Computed values

Calculations on a (0001) slab of hcp hafnium in P63/mmc (d_slab = 22.7 Å) with PBE yield a density of states within about 0.2 eV of the Fermi level of 1.010 states/eV per atom.
Calculations on a (100) slab of ordered TiSe0.5S0.5 in Imm2 (d_slab = 9.9 Å) with rVV10 yield a density of states within about 0.2 eV of the Fermi level of 0.817 states/eV per atom.